First-principles data

Formula  Space group  Case  Theory  Remark  Result
monoclinic B2 Be1 S4  Pc, No. 7  (100) surface  r²SCAN  may be polar  surface energy σ 0.65 J m⁻²
tetragonal Ca4 Li1 Na1 O2 Sb2  P-4m2, No. 115  -  HSE  -  HSE06 hole complexity factor 2.4; hole mass m<sub>h</sub> along the lowest-mass direction with the HSE06 hybrid functional 0.21 mₑ; m<sub>h</sub>* in the heaviest direction (HSE06) 8.38 mₑ; smallest HSE06-calculated vertical energy distance from the hole band to the next band near the VB edge 0.33 eV; assured valence-band Fermi surface complexity factor N<sub>v</sub>*K* from HSE06 2.4; assured m*<sub>DOS</sub>,h (HSE06) 0.55 mₑ